Computed values

formula; case; method; remark; binding energy of occupied level 25 (counted from the highest, with levels of like energy grouped) [eV]; binding energy of occupied level 26 (counted from the highest, with levels of like energy grouped) [eV]; binding energy of occupied level 27 (counted from the highest, with levels of like energy grouped) [eV]; binding energy of occupied level 28 (counted from the highest, with levels of like energy grouped) [eV]; binding energy of occupied level 29 (counted from the highest, with levels of like energy grouped) [eV]; binding energy of occupied level 30 (counted from the highest, with levels of like energy grouped) [eV]
gaseous Co(CO)(NO)(SMe2); name: carbonyl(dimethyl sulfide)(nitrosyl)cobalt; G0W0@ωB97X-D3(BJ)//ωB97X-D3(BJ); "not checked against measurements; spin-contaminated"; 16.2; 16.3; 16.4; 18.6; 19.7; 20.6
gaseous CoCl2(SMe2); name: dichloro(dimethyl sulfide)cobalt; G0W0@ωB97X-D3(BJ)//ωB97X-D3(BJ); not checked against measurements; 15.9; 16.5; 16.6; 21.0; 23.7; 24.0
gaseous Rh(Me-amd)2; name: bis(N,N'-dimethylacetamidinato)rhodium; G0W0@ωB97X-D3(BJ)//ωB97X-D3(BJ); not checked against measurements; 16.0; 16.1; 17.0; 20.8; 22.7; 23.5